According to HSE03, the (110) surface of ThCl4 (I41/amd) (17.9 Å film) has an electron affinity (EA) of 3.94 eV.
According to r2SCAN, the (11-20) surface of CuCaP (P63/mmc, No. 194) (8.0 Å film) has an electron affinity (EA) of 2.69 eV.
According to PBE, a sheet of MoSeTe (P63mc) (2 layers) (remark: doubtful) has an electron affinity (EA) of 4.78 eV.
At the revPBE level, the (010) surface of Mg2CdO3 (Immm) (4.5 Å film) shows an electron affinity (EA) of 2.98 eV.
According to PBE0@PBE, the (001) surface of rock-salt lead(II) selenide (9.3 Å film) has an electron affinity (EA) of 3.25 eV. In experiments on PbSe (Fm-3m), the electron affinity is 4.2 eV.
At the PBE+D3(BJ) level, a free-standing 2D crystal of Sb2Se2Te (R3m, No. 160) (1 layer) (remark: doubtful) shows an electron affinity (EA) of 4.67 eV.
At the PBE level, a free-standing 2D crystal of Sn4ZrHfS12 shows an electron affinity (EA) of 5.66 eV.
According to PBEsol, the (100) surface of YAl3N4 (C2/m) (4.9 Å film) has an electron affinity (EA) of 3.50 eV.